Crystal & Symmetry & Case & Theory & Result \\
\hline
W$_3$Se$_5$S & - & two-dimensional crystal & r²SCAN & average nearest-neighbor distance 2.479 Å; thickness t measured between outermost atomic centres 3.376 Å; lattice constant a 5.703 Å; mean bond length at the S site for 3-fold coordination 2.407 Å; mean bond length at the Se site for 3-fold coordination 2.537 Å \\
monoclinic Cd6TeSSe4 & Cm, monoclinic & - & GGA-PBEsol & electron band mass 0.06 m₀ \\
Hg2GeO4 & Fddd & - & DFT-LDA & computed energy band gap 0.76 eV \\
CuGaS2 & P3m1 & under -4.5% of biaxial strain in the (0001) plane & GGA-PBE & lattice constant a 3.645 Å; unit-cell parameter c 6.382 Å \\
Ga$_3$Sb$_2$P(010) surface & Imm2 & 18.7 Å film & PET-OMat-S (machine-learned potential) & surface energy σ 0.43 J/m² \\
ordered WS$_{1.5}$Se$_{0.5}$ & Pmm2 & neutral missing tungsten atom (VW) (site 4 of 4), 24-atom cell & PBE+D3(BJ) & average outward displacement of the defect's nearest neighbors -0.010 Å; maximum change in position of a host atom 0.102 Å \\
Bi2SnMg & R3m & neutral Mg on the Sn site, 28-atom cell & GGA-PBE & average outward displacement of the defect's nearest neighbors -0.028 Å; maximum change in position of a host atom 0.380 Å \\
LaSiGeTaO$_8$ & I$\bar{4}$m2 & - & GGA-PBEsol & computed energy band gap 3.15 eV \\
CuS2 & Pa-3 & (001) surface, 5.7 Å film & GGA-PBEsol & surface energy σ 0.34 J/m² \\
PbSiGe$_6$ & Amm2 & - & r²SCAN & electronic density of states near the Fermi level (within about 0.4 eV) 0.068 states/eV per atom; mixing energy relative to SiGe$_3$ and PbGe$_3$ in the Cmcm structure 58.75 meV/atom \\
Zr2CN & R-3m & Hf substituting for Zr, 12.5% Hf & PBE+SOC & electronic density of states near the Fermi level (within about 0.4 eV) 0.256 states/eV per atom \\
Cd$_2$As$_3$I(001) surface & C2/c & 15.6 Å film & GGA-PBEsol & surface energy σ 0.58 J/m² \\